With DFT (r2SCAN), we obtain for cubic dirubidium selenide a conduction-band effective mass of 0.33 m₀. Calculations on a (010) slab of Mg2ZnO3 (Immm, no. 71) (8.6 Å film) with WC yield a calculated direct band gap of 2.583 eV. With PBEsol+D3(BJ), we obtain for a cadmium substitutional on zinc (Cd(Zn)) (site 1 of 2) in 4H-zinc monosulfide (P63mc, no. 186) (1 in 16) (remark: doubtful: it includes the strain energy of another functional's geometry) an energy of substitution of 0.39 eV. Calculations on ordered Mg0.2Zn0.8O (Imm2, no. 44) with DFT-PBEsol yield a conduction-band effective mass of 0.19 m₀.